When Ga3IrSc8 (P63mc) is calculated with r2SCAN meta-GGA, the bare plasma frequency ω_pl is 0.51 eV, the square root of the mean-square Fermi velocity is 1.70 ×10⁵ m/s, the product of resistivity and mean free path is 355 ×10⁻¹⁶ Ω m², the minimum plasma frequency is 0.39 eV, the max. plasma freq. is 0.57 eV and the ρλ product along the best axis is 312 ×10⁻¹⁶ Ω m². We ran r2SCAN meta-GGA on Ru3Dy2Ge5 (Ibam) and found that its reflectivity at 450 nm is 44 %, its reflectivity at 550 nm is 45 %, its reflectivity at 633 nm is 43 % and its reflectivity at 650 nm is 44 %. We ran r2SCAN meta-GGA on Sc4ZrZn5 (P4/mmm) and found that its 11 component of the elastic stiffness tensor in Voigt notation is 122 GPa, its 12 component of the elastic stiffness tensor in Voigt notation is 68.4 GPa, its 13 component of the elastic stiffness tensor in Voigt notation is 70.6 GPa, its 33 component of the elastic stiffness tensor in Voigt notation is 125 GPa, its 44 component of the elastic stiffness tensor in Voigt notation is 76.8 GPa and its 66 component of the elastic stiffness tensor in Voigt notation is 74.2 GPa. We ran r2SCAN+rVV10 on AuYCaTe2Se (Cmcm) and found that its volume is 26.9 Å³/atom. When Li2Co(CO3)2·4H2O (C2/c) is calculated with r2SCAN+U+rVV10, the size of the Co NMR quadrupolar coupling C_Q is 71.5 MHz, the highest pure quadrupole resonance frequency of cobalt is 14.9 MHz, the principal component of the electric field gradient at the carbon site is 2.85 ×10²¹ V/m² and the η_Q(C) is 0.22. When Li4MgN3H3 (Imm2) is calculated with r2SCAN meta-GGA, the 2p orbital population per N atom (occupied states) is 4.8, the centre of gravity of the occupied N 2p states with respect to the top of the valence band is -2.12 eV, the 1s orbital population per H atom (occupied states) is 0.3 and the centre of gravity of the occupied H 1s states with respect to the top of the valence band is -4.83 eV. When NiCuS2 (Cmc21) is calculated with r2SCAN meta-GGA, the nearest-neighbour Cu–S distance is 2.17 Å and the nearest-neighbour Ni–S distance is 2.23 Å. We ran r2SCAN+rVV10 shifted to the HSE06 gap on C11H12N2S (P-1) and found that its 589 nm refractive index along an indicatrix axis inclined at 13° to b is 1.63, its n (λ = 589 nm, E at 17° to a) is 1.89 and its principal refractive index at 589 nm (axis inclined 32° to c) is 2.11. We ran r2SCAN meta-GGA on SnFe3 (Pmmn) and found that its principal component of the electric field gradient at the tin site is 2.66 ×10²¹ V/m² and its η_Q(Sn) is 0.40. When W3CoB3 (Cmcm) is calculated with r2SCAN meta-GGA, the average atomic basin volume of tungsten from Bader analysis is 12.7 Å^3, the average atomic basin volume of cobalt from Bader analysis is 9.7 Å^3 and the average atomic basin volume of boron from Bader analysis is 7.9 Å^3. We ran r2SCAN meta-GGA on Ni9Ti2Zr (R-3m) and found that its average atomic basin volume of zirconium from Bader analysis is 11.7 Å^3, its average atomic basin volume of titanium from Bader analysis is 9.1 Å^3 and its average atomic basin volume of nickel from Bader analysis is 12.5 Å^3. We ran r2SCAN meta-GGA on the 119Sn Mössbauer parameters of ordered In3.5Ga1.5Sn (P2/m) and found that its Sn Mössbauer isomer shift with respect to CaSnO3 or SnO2 is 2.47 mm/s, its nuclear quadrupole splitting of Sn is -0.63 mm/s, its principal component of the electric field gradient at the tin site is 7.47 ×10²¹ V/m² and its η_Q(Sn) is 0.25. When BiSrO3 (R-3) is calculated with r2SCAN meta-GGA, the nearest-neighbour Bi–O distance is 2.25 Å and the nearest-neighbour Sr–O distance is 2.48 Å. When Ir4LaGe6 (I-42m) is calculated with r2SCAN meta-GGA, the mean imaginary part of the interband dielectric function from 800 to 2500 nm is 11. We ran r2SCAN meta-GGA on La3Ru2Ag (P4/mmm) and found that its D(E_F) is 0.41 per eV per atom. When HgBiCsTe3 (Cmcm) is calculated with r2SCAN+rVV10, the principal component of the electric field gradient at the cesium site is 3.19 ×10²¹ V/m², the η_Q(Cs) is 0.09, the size of the Cs NMR quadrupolar coupling C_Q is 0.265 MHz, the highest pure quadrupole resonance frequency of cesium is 0.057 MHz, the principal component of the electric field gradient at the bismuth site is 13.0 ×10²¹ V/m² and the η_Q(Bi) is 0.18. We ran r2SCAN shifted to the HSE06 gap+SOC on PbCa3Te4 (Pmmm) and found that its static refractive index n(0) is 2.97, its optical permittivity ε_opt is 8.82, its refractive index n (λ = 589 nm) is 3.39, its optical anisotropy Δn in the long-wavelength limit is 0.394, its birefringence value (Δn) at λ = 589 nm is 0.686 and its threshold energy for direct absorption of 1 per micrometer is 1.72 eV. When ZnPt2Pd9 (P4/mmm) is calculated with r2SCAN meta-GGA, the bare plasma frequency ω_pl is 4.95 eV, the square root of the mean-square Fermi velocity is 3.35 ×10⁵ m/s, the product of resistivity and mean free path is 8.78 ×10⁻¹⁶ Ω m², the minimum plasma frequency is 4.28 eV, the max. plasma freq. is 5.25 eV and the ρλ product along the best axis is 7.77 ×10⁻¹⁶ Ω m². We ran r2SCAN+rVV10 on C12H12N2O3S (P-1) and found that its 2p orbital population per N atom (occupied states) is 2.7, its centre of gravity of the occupied N 2p states with respect to the top of the valence band is -5.69 eV, its 3p orbital population per S atom (occupied states) is 3.9 and its centre of gravity of the occupied S 3p states with respect to the top of the valence band is -2.57 eV. We ran r2SCAN+rVV10 on C12H11NO3S2 (P-1) and found that its mean Bader effective charge Q_B of C is 0.30 e, its mean Bader effective charge Q_B of H is 0.09 e, its mean Bader effective charge Q_B of O is -1.19 e, its mean Bader effective charge Q_B of N is -1.29 e and its mean Bader effective charge Q_B of S is 0.16 e. When SnHgNa2Cl6 (R3) is calculated with r2SCAN+rVV10, the formation energy relative to the convex hull is 73 meV atom⁻¹, the atomization energy per atom is 2.87 eV atom⁻¹, the crystal density is 3.69 g/cm³ and the formation enthalpy with spin-orbit coupling is -1.430 eV atom⁻¹. When ZnCs2Br4 (Pnma) is calculated with r2SCAN+rVV10, the mean Bader effective charge Q_B of Cs is 0.86 e, the mean Bader effective charge Q_B of Zn is 1.00 e and the mean Bader effective charge Q_B of Br is -0.68 e. When SrTi2Nb2O6 (P4/mmm) is calculated with r2SCAN+U, the elastic shear modulus is 103 GPa, the elastic modulus is 263 GPa, the negative ratio of transverse to axial strain is 0.28, the crystal density is 5.74 g/cm³, the bulk modulus is 194 GPa and the universal elastic anisotropy index is 0.43. When LiC5H3O2N4·2H2O (P1) is calculated with r2SCAN+rVV10, the formation energy relative to the convex hull is 81 meV atom⁻¹, the atomization energy per atom is 4.83 eV atom⁻¹ and the crystal density is 1.73 g/cm³. We ran r2SCAN meta-GGA on Au2AgBa (R-3m) and found that its mean Bader effective charge Q_B of Ba is 1.37 e, its mean Bader effective charge Q_B of Ag is 0.00 e and its mean Bader effective charge Q_B of Au is -0.69 e. When RbLu2CuSe3S (Cmcm) is calculated with r2SCAN meta-GGA, the formation energy relative to the convex hull is 2 meV atom⁻¹, the atomization energy per atom is 4.69 eV atom⁻¹ and the crystal density is 6.51 g/cm³. We ran r2SCAN meta-GGA on TaLa2N3 (C2/c) and found that its 5d orbital population per La atom (occupied states) is 1.6, its band center ε_5d − E_F of occupied La states is -3.25 eV, its 4f orbital population per La atom (occupied states) is 0.2, its band center ε_4f − E_F of occupied La states is -2.75 eV, its 5d orbital population per Ta atom (occupied states) is 3.0 and its band center ε_5d − E_F of occupied Ta states is -4.02 eV. We ran r2SCAN meta-GGA on La8CuGa2 (C2/m) and found that its mean Bader effective charge Q_B of La is 0.64 e, its mean Bader effective charge Q_B of Cu is -1.65 e and its mean Bader effective charge Q_B of Ga is -1.74 e. We ran r2SCAN meta-GGA on Hf6ZnC4 (Cmcm) and found that its nearest-neighbour Hf–C distance is 2.23 Å and its nearest-neighbour Hf–Zn distance is 2.68 Å. When ordered YAuGe0.5Si0.5 (P3m1) is calculated with r2SCAN meta-GGA, the mean Bader effective charge Q_B of Y is 1.80 e, the mean Bader effective charge Q_B of Au is -1.36 e, the mean Bader effective charge Q_B of Ge is -0.54 e and the mean Bader effective charge Q_B of Si is -0.35 e. We ran r2SCAN meta-GGA on HoK3Si2O7 (P63/mcm) and found that its ab-plane effective electron mass is 0.61 m_0 and its effective mass of electrons along the crystallographic c axis is 0.51 m_0. When β′-LiZr2P3O12 is calculated with r2SCAN meta-GGA, the electron mass 9° off the ab-plane normal is 9.2 m_0, the electron m* (∥ b) is 22 m_0 and the electron effective mass in a direction tilted 9 degrees from the a axis is 40 m_0.